Calculated properties

Compound, Space group, Case, Method, Remark, Result
TiIr4Al3, "I4/mmm, #139", -, r2SCAN meta-GGA, -, V/N 13.9 Å³/atom
Rb2TaNbO6, "R3m, #160", -, GGA-PBEsol, doubtful, directionally averaged hole effective mass (harmonic mean) 1.698 m0
LiIrS2, "P3m1, #156", -, HSE06 hybrid DFT, -, ΔEf -0.86 eV per atom
NaTe, "R3m, #160", -, HSEsol, -, calculated min. direct gap 0.835 eV
V2H, C222, on the lattice of Ta2H, DFT-LDA, -, DOS near EF (about ±0.2 eV) 0.880 states/eV per atom; Fermi velocity averaged over the Fermi surface 2.491 10⁵ m/s
In2Sb, "P63/mmc, #194", -, r2SCAN meta-GGA, without LO-TO splitting, highest phonon wavenumber at q = 0 (without LO–TO splitting) 110 1/cm
Ti2NiAg, "Fm-3m, #225", same cell size and shape as Sc2NiAg, r2SCAN meta-GGA, -, magnetic moment per atom 0.71 Bohr magnetons per atom
CrNiP, P-62m, -, r2SCAN meta-GGA, -, DOS near EF (about ±0.2 eV) 0.337 states/eV per atom; spin polarisation near the Fermi level 34.98 %; maximum local spin moment 3.018 μB
GaAl3As2PSb, "Pm, #6", (001) plane strained biaxially by -0.5%, M11, -, calculated band gap Eg 4.99 eV
Ag4AuSn, "C2, #5", uniaxially strained by -2.4% along [001], r2SCAN meta-GGA, -, V/N 18.2 Å³/atom
Ni3C, R-3c, -, WC, -, DOS near EF (about ±0.2 eV) 0.648 states/eV per atom
CaAg3Ge, "P4mm, #99", -, r2SCAN meta-GGA, -, V/N 21.1 Å³/atom